With r²SCAN, we obtain for Cr<sub>3</sub>CP (space group Cmcm, orthorhombic) a bulk modulus of 137 GPa. Calculations on BaAg<sub>2</sub>TeSe<sub>4</sub> (space group I222, orthorhombic) with r2SCAN+rVV10 yield an average Ag Bader charge of 0.28 e, an average Ba Bader charge of 1.49 e, an average Te Bader charge of 0.81 e and an average Se Bader charge of -0.71 e. Calculations on Ba<sub>2</sub>YScO<sub>5</sub> (space group Cmc2<sub>1</sub>, orthorhombic) with r²SCAN yield an electron effective mass m* of 0.71 mₑ. With r²SCAN, we obtain for Sc3MgAu4 (space group R-3m) (remark: metallic, and in good metals electrons carry most of the heat) a bulk/shear modulus ratio of 2.60, a longitudinal wave speed c<sub>L</sub> of 3.94 km s⁻¹, a transverse speed of sound of 1.99 km s⁻¹, an average sound speed v<sub>avg</sub> of 2.23 km s⁻¹, a Debye temperature θ<sub>D</sub> of 249 K and a minimum lattice contribution to the thermal conductivity of 0.62 W m-1 K-1.